Calculated properties

1. amorphous Ga-Zn oxide (Ga:Zn = 5:1), O atom (bonded to 3 Ga; 3.78 Å from the defect) at an O vacancy (charge +2; the missing O was bonded to 2 Ga and 1 Zn; nearest metals Ga at 2.1 Å, Ga at 2.5 Å, Zn at 2.6 Å, Ga at 2.9 Å and Ga at 3.3 Å): HSE06 on r²SCAN geometries (remark: such values missed their lab check; a learned potential made the glass; includes a lasting rearrangement of the glass; the sign means little, as η is near 1) oxygen-17 quadrupolar coupling C_Q 4.31 MHz
2. Ga-Zn-O in the amorphous phase (Ga:Zn at. ratio 2:1), O atom (bonded to 1 Ga and 2 Zn; 3.51 Å from the defect) at interstitial H (charge -1; as H on metal; nearest metals Ga at 1.6 Å, Zn at 2.5 Å, Zn at 3.0 Å, Zn at 3.1 Å and Zn at 3.2 Å): r2SCAN (remark: such values missed their lab check; a learned potential made the glass; usually not the lowest form at this charge) oxygen-17 quadrupolar coupling C_Q 3.70 MHz, ηQ 0.73
3. amorphous In-Ga-Zn oxide (In:Ga:Zn = 2:1:3), O atom (bonded to 2 In and 2 Zn at 1.96 to 2.37 Å), defect-free, quenched sample 3: r2SCAN (remark: such values missed their lab check; a learned potential made the glass) oxygen-17 quadrupolar coupling C_Q 2.50 MHz, ηQ 0.40
4. amorphous In-Ga-Zn oxide (In:Ga:Zn = 1:4:1), O atom (bonded to 3 Ga at 1.82 to 2.03 Å), defect-free, quenched sample 3: HSE06 on r²SCAN geometries (remark: such values missed their lab check; a learned potential made the glass) oxygen-17 quadrupolar coupling C_Q 3.82 MHz
5. non-crystalline In–Ga–Zn oxide with [In]:[Ga]:[Zn] = 1:3:2, O atom (bonded to 2 Ga and 1 Zn; 1.82 Å from the defect) at interstitial H (charge +1; as a hydroxyl; nearest metals Ga at 2.4 Å, Zn at 2.6 Å, Ga at 2.7 Å, Ga at 2.9 Å and Zn at 3.0 Å): HSE06 on r²SCAN geometries (remark: such values missed their lab check; a learned potential made the glass) oxygen-17 quadrupolar coupling C_Q 4.38 MHz
6. In-Ga-O in the amorphous phase (In:Ga at. ratio 2:1), O atom (bonded to 2 In and 1 Ga at 1.85 to 2.14 Å) (the lower in coupling of 2 such), defect-free quenched configuration #4: HSE06 on r²SCAN geometries (remark: such values missed their lab check; a learned potential made the glass) oxygen-17 quadrupolar coupling C_Q 2.95 MHz
7. amorphous In-Ga-Zn oxide (In:Ga:Zn = 1:2:1), O atom (of a hydroxyl; neighbours Ga at 1.84 Å (which has 4 O), In at 2.11 Å (6 O); H at 1.002 Å; 1.0 Å from the defect) at an O vacancy holding two H (charge +2; as one H on metal and a hydroxyl; the missing O was bonded to 1 In, 1 Ga and 1 Zn; nearest metals Zn at 1.9 Å, Ga at 2.1 Å, In at 2.9 Å, Ga at 3.3 Å and Ga at 3.3 Å): HSE06 on r²SCAN geometries (remark: such values missed their lab check; a learned potential made the glass; the sign means little, as η is near 1) oxygen-17 quadrupolar coupling C_Q 5.74 MHz, ηQ 0.80
8. amorphous In-Ga-Zn oxide (In:Ga:Zn = 10:1:1), O atom (bonded to 2 In and 1 Ga; 3.41 Å from the defect) at an O vacancy holding one H (charge +1; as H on metal; the missing O was bonded to 4 In; nearest metals In at 2.0 Å, In at 2.5 Å, In at 2.6 Å, In at 3.4 Å and In at 4.2 Å): HSE06 on r²SCAN geometries (remark: such values missed their lab check; a learned potential made the glass) oxygen-17 quadrupolar coupling C_Q 5.36 MHz
9. amorphous InGaZnO₄, O atom (bonded to 1 In and 2 Ga; 2.31 Å from the defect) at an O vacancy with one H 2.4 Å away (charge -1; as H on metal; the missing O was bonded to 3 In and 1 Ga; the metals nearest to the vacant site are Ga at 1.4 Å, In at 1.9 Å, In at 2.1 Å, In at 2.5 Å and Ga at 3.4 Å): LAK on r²SCAN geometries (remark: such values missed their lab check; a learned potential made the glass; it may ionize in a larger cell; metals trap two of the electrons, and in HSE06 such forms are almost never as stable as charge +1) oxygen-17 quadrupolar coupling C_Q 5.80 MHz
10. amorphous In₂O₃, O atom (of a hydroxyl; neighbours In at 2.23 Å (which has 7 O), In at 2.24 Å (6 O), In at 2.52 Å (5 O); H at 0.967 Å; 0.97 Å from the defect) at interstitial H (charge -1; as a hydroxyl; nearest metals In at 2.5 Å, In at 2.7 Å, In at 2.9 Å, In at 2.9 Å and In at 3.1 Å): LAK on r²SCAN geometries (remark: such values missed their lab check; a learned potential made the glass; the structure isn't a minimum in HSE06; it may ionize in a larger cell; metals trap two of the electrons, and in HSE06 such forms are almost never as stable as charge +1) oxygen-17 quadrupolar coupling C_Q -7.26 MHz, ηQ 0.41
11. In-Ga-O in the amorphous phase (In:Ga at. ratio 1:2), O atom (bonded to 1 In and 2 Ga; 3.51 Å from the defect) at an O vacancy holding one H (charge +1; as H on metal; the missing O was bonded to 1 In and 2 Ga; nearest metals Ga at 1.7 Å, In at 2.0 Å, Ga at 2.6 Å, Ga at 3.3 Å and In at 3.4 Å): LAK on r²SCAN geometries (remark: such values missed their lab check; a learned potential made the glass) oxygen-17 quadrupolar coupling C_Q 5.01 MHz
12. amorphous In-Zn oxide (In:Zn = 1:5), O atom (bonded to 1 In and 2 Zn; 3.74 Å from the defect) at interstitial H (charge +1; as a hydroxyl; nearest metals Zn at 2.4 Å, Zn at 2.5 Å, Zn at 2.5 Å, Zn at 2.6 Å and In at 2.7 Å): LAK on r²SCAN geometries (remark: such values missed their lab check; a learned potential made the glass) oxygen-17 quadrupolar coupling C_Q 4.78 MHz
13. non-crystalline In–Ga–Zn oxide with [In]:[Ga]:[Zn] = 2:3:1, O atom (bonded to 2 Ga and 2 Zn; 3.90 Å from the defect) at interstitial H (charge -1; as H on metal; nearest metals In at 1.8 Å, Zn at 1.9 Å, Ga at 2.3 Å, In at 2.6 Å and In at 3.5 Å): HSE06 on r²SCAN geometries (remark: such values missed their lab check; a learned potential made the glass; usually not the lowest form at this charge; includes a lasting rearrangement of the glass) oxygen-17 quadrupolar coupling C_Q 3.45 MHz
14. amorphous In-Ga-Zn oxide (In:Ga:Zn = 3:2:1), O atom (bonded to 3 In and 1 Zn; 3.37 Å from the defect) at an O vacancy (charge 0; the missing O was bonded to 1 Ga and 3 Zn; nearest metals Zn at 1.6 Å, Ga at 1.7 Å, Zn at 2.3 Å, Zn at 2.5 Å and In at 3.2 Å): r2SCAN (remark: such values missed their lab check; a learned potential made the glass) oxygen-17 quadrupolar coupling C_Q -2.39 MHz, ηQ 0.25
15. In-Ga-O in the amorphous phase (In:Ga at. ratio 1:5), O atom (bonded to 1 In and 2 Ga; 3.98 Å from the defect) at an O vacancy holding one H (charge -1; as H on metal; the missing O was bonded to 1 In and 2 Ga; nearest metals Ga at 1.3 Å, Ga at 2.0 Å, In at 2.2 Å, Ga at 3.5 Å and Ga at 3.6 Å): HSE06 on r²SCAN geometries (remark: such values missed their lab check; a learned potential made the glass; metals trap two of the electrons, and in HSE06 such forms are almost never as stable as charge +1) oxygen-17 quadrupolar coupling C_Q 5.35 MHz
16. Ga-Zn-O in the amorphous phase (Ga:Zn at. ratio 1:1), O atom (bonded to 3 Ga; 3.05 Å from the defect) at an O vacancy holding one H (charge +1; as H on metal; the missing O was bonded to 3 Ga; nearest metals Ga at 1.9 Å, Ga at 2.4 Å, Ga at 2.8 Å, Zn at 2.9 Å and Zn at 3.4 Å): LAK on r²SCAN geometries (remark: such values missed their lab check; a learned potential made the glass) oxygen-17 quadrupolar coupling C_Q 4.77 MHz